Computed values

[DFT-r2SCAN] PdInSn (Ima2): mass density = 9.166 g/cc, mean nearest-neighbour distance = 2.847 angstrom, lattice constant a = 5.697 angstrom, lattice parameter b = 6.586 angstrom, unit cell dimension c = 6.566 angstrom, average distance from the Pd site to its 10 nearest neighbors = 2.851 angstrom
[PET-OMat-S (machine-learned potential)] Cu2InSb2 (P-3m1) (remark: doubtful: it relaxed to a cell whose proportions differ from the given one's by over 8%; without LO-TO splitting): highest Γ-point phonon frequency = 184 cm-1
[DFT-r2SCAN] Co4NbTa3Ge4 (P-43m, #215): V/N = 15 Å³/atom
[HSE06+D3(BJ)] PtTaS3Se (P3m1, #156): formation energy from the elements = -0.5 eV/atom
[r2SCAN-L] AlGa2InSb4 (Amm2, #38): calculated energy band gap = 0.3 eV
[DFT-r2SCAN] Heusler SnCo2Hf (remark: without LO-TO splitting): highest Γ-point phonon frequency = 202 cm-1
[DFT (LDA)] Nb2Ta3CN4 (P-6m2, #187) (remark: doubtful: it includes the strain energy of another functional's geometry): formation energy from the elements = -1.3 eV/atom
[DFT-PBEsol] Bi2SiO5 (Cmc2_1, #36), -1.5% biaxial strain parallel to (100), zero out-of-plane strain: total energy per atom referenced to zero strain = 3.767 meV per atom, mean in-plane stress σ_∥ (positive = tensile) = -3.066 GPa
[DFT-PBEsol] TiZrNSe (R3m, #160): θ_D from elastic constants = 539.6 K
[SevenNet-l3i5 (machine-learned potential)] CoMnP4 (P2/m, #10): V/N = 13 Å³/atom
[BLYP] GaNiPdTi (F-43m, #216), at the lattice parameters of TiPdNiAl: magnetic moment per atom = 0.0 Bohr magnetons per atom
[TPSS] V2TiMoSi4 (Pmm2): N(E) within ~0.2 eV of E_F = 0.671 states/eV per atom